DFT results

When gas-phase protolytic ligand exchange between WF6 and (CH3)3CNH2 forming W((CH3)3CNH)F5 and HF is calculated with r²SCAN-D4//ωB97X-D3(BJ) (remark: the same calculation in ωB97M-V missed its lab check on transition metals' reaction enthalpies), the ΔH of reaction at 298 K is 40.6 kJ mol⁻¹.

When Os_i in Si (charge 0, spin 1, about Td symmetry, nucleus: Si with 4 Si at 2.32 to 2.39 Å and 1 Os at 2.45 Å, 2.45 Å from the atom with the most spin, mean of 4 alike) is calculated with r²SCAN on HSE06 geometries (remark: the isotropic part lacks core polarization), the Si-29 contact hyperfine constant is -19.7 MHz and the ²⁹Si dipolar hyperfine coupling T (A∥ = a_iso + 2T) is 5.16 MHz.

We ran r²SCAN+rVV10//rev-vdW-DF2 on the reaction Al(dmap)(CH3)* → Al(CH3)* + dmap* on Al/Ni-terminated NiAl(110) (dmap: 1-dimethylamino-2-propoxide) (remark: the same calculation in rev-vdW-DF2 missed its lab check; no saddle was found on the path) and found that its forward barrier on the proposed reaction coordinate, measured from the adsorbed reactant is 1.02 eV.

We ran r²SCAN on Si substituting for Ni at the Σ5 (210)[001] symmetric tilt grain boundary in fluorite NiSi2 (substituting on the most open Ni site, one antisite atom per 1.30 nm²) (remark: not checked against measurements; the antisite atom relaxes over 1 Å off that site) and found that its ΔE_seg from a substitutional site in bulk NiSi2 (negative = attractive) is -1.54 eV.

When Ruddlesden-Popper Sr2TiO4 with 2 Ba for Sr in 4 formula units (lowest arrangement found, stress-free, space group Pmma) is calculated with r²SCAN+rVV10 (remark: not checked against measurements), the average distance from Sr to its bonded neighbors is 2.678 angstrom, the shortest Sr–X bond (X = any bonded atom) is 2.457 angstrom, the effective coordination number (ECN) of strontium is 8.7, the maximum atomic displacement of Sr relative to its ideal position is 0.06 angstrom, the average distance from Ba to its bonded neighbors is 2.747 angstrom and the shortest Ba–X bond (X = any bonded atom) is 2.618 angstrom.

We ran rev-vdW-DF2 on the band of the rock of SiH2 bonded to I and O (mixed with the skeletal bend at SiH2 bonded to I and O; twist of SiH2 bonded to I and O; one mode per cell) at the reacting site after the step O-H* + SiH2I2 → O-SiH2I* + HI on amorphous SiO2 with a surface OH density of 4.1 nm⁻² (in-plane cell area of 1.5 nm²) (remark: such values missed their lab check in r2SCAN+rVV10; one small patch, and a learned potential made the glass; the product may have lower forms) and found that its harmonic wavenumber is 545 1/cm.

We ran ωB97M-V/SMD//B3LYP-D4 with no outer waters on aqueous-phase C2H4O3 (singlet, protonated at alcohol O and carboxyl O; ligand, in any protonation state: glycolate) and found that its energy of the highest occupied molecular orbital is -10.455 eV, its lowest unoccupied MO energy (orbital may be spatially diffuse) is 0.948 eV, its ΔG_solv (implicit solvent) is -55.4 kJ mol⁻¹ and its electric dipole moment (μ) is 5.84 D.

When the reaction O-H* + SiH3(NiPr2) → O-SiH3* + HNiPr2 (first ligand exchange) on a-InGaZnO4 with 6.9 OH/nm² (A = 1.16 nm² per surface cell) is calculated with transition-state theory on rev-vdW-DF2//r²SCAN+rVV10 (remark: r2SCAN+rVV10 missed its lab check on barriers; a higher saddle may lie on the way; one patch of a glass that a learned potential made), the log₁₀ of the first-order rate constant for reaction from the adsorbed state, in s⁻¹, at 100 °C is 6.1, the log₁₀ of the first-order rate constant for reaction from the adsorbed state, in s⁻¹, at 200 °C is 7.4, the log₁₀ of the first-order rate constant for reaction from the adsorbed state, in s⁻¹, at 300 °C is 8.2 and the log₁₀ of the first-order rate constant for reaction from the adsorbed state, in s⁻¹, at 400 °C is 8.8.